Calculated properties

crystal  space group  system  functional  remark  Ir 4f core-level binding energy shift relative to substitutional Ir on the Si site in charge state +1 [eV]  initial-state term of ΔE_B(Ir 4f) (reference: Ir on the Si site, defect charge +1) [eV]  final-state component of the Ir 4f CLS (vs. Ir_Si with q = +1) [eV]
4H-silicon carbide  P63mc  point defect Ir_i, 4H polytype, charge +3, atom: Ir with 6 C at 2.18 to 2.21 Å and 6 Si at 2.20 to 2.69 Å, part of the defect  r2SCAN ΔSCF  such values missed their lab check, which had only other elements; the frozen core may make Ir's shifts too large  1.57  1.55  0.02